First-principles data

When K2CaPu3O12 (P-1) is calculated with r2SCAN+U, the Vzz at the K nucleus is -2.50 ×10²¹ V/m², the η of the EFG at K is 0.90, the K quadrupolar coupling constant CQ (absolute value) is 3.65 MHz, the highest NQR transition frequency for K is 2.06 MHz, the Vzz at the Ca nucleus is -0.86 ×10²¹ V/m² and the η of the EFG at Ca is 0.48.
We ran r2SCAN+rVV10 on monoclinic C3H4N4 (P21/c) and found that its average volume of carbon atoms by Bader partitioning is 8.1 Å^3, its average volume of hydrogen atoms by Bader partitioning is 4.2 Å^3 and its average volume of nitrogen atoms by Bader partitioning is 14.8 Å^3.
We ran DFT-HSE06 on monoclinic Mg(HSeO3)2 (P21/c) and found that its calculated minimum direct band gap is 6.12 eV and its calculated fundamental gap including spin–orbit effects is 5.94 eV.
We ran DFT-r2SCAN on tetragonal Nb2W (I4/mmm) and found that its partial DOS of Nb 4d states at EF per eV and Nb atom is 0.84 and its partial DOS of W 5d states at EF per eV and W atom is 0.84.